{"compound": "SrFeRhAs₂", "space_group": "C2, no. 5", "method": "PET-OMat-S (machine-learned potential)", "shear modulus (Hill average) [GPa]": 32.24, "Young's modulus (Hill average) [GPa]": 83.78, "highest zone-centre vibration of the computed cell [cm⁻¹]": 304.4, "energy relative to the I-4m2 order [meV/atom]": -22.81, "Poisson's ratio (Hill average)": 0.299, "longitudinal speed of sound in a polycrystal [km/s]": 4.075}
{"compound": "Y4Ir7Pb6", "space_group": "Im-3m", "method": "PET-OMAD-S (machine-learned potential)", "shear modulus (Hill average) [GPa]": 64.18, "Young's modulus (Hill average) [GPa]": 165.9, "elastic constant C11 [GPa]": 219.6, "elastic constant C12 [GPa]": 89.78, "elastic constant C44 [GPa]": 63.69, "Poisson's ratio (Hill average)": 0.292}
{"compound": "HfRh₄Zn₂Si", "space_group": "P4/mmm, no. 123", "method": "MACE-MPA-0 (machine-learned potential)", "shear modulus (Hill average) [GPa]": 73.45, "Young's modulus (Hill average) [GPa]": 197.6, "elastic constant C11 [GPa]": 308.0, "elastic constant C12 [GPa]": 141.1, "elastic constant C13 [GPa]": 190.4, "elastic constant C33 [GPa]": 250.7}
{"compound": "SrTl₂Se₂O₈", "space_group": "R3̄m, no. 166", "method": "DFT-PBEsol", "shear modulus (Hill average) [GPa]": 6.62, "Young's modulus (Hill average) [GPa]": 18.70, "elastic constant C11 [GPa]": 47.66, "elastic constant C12 [GPa]": 42.17, "elastic constant C13 [GPa]": 23.25}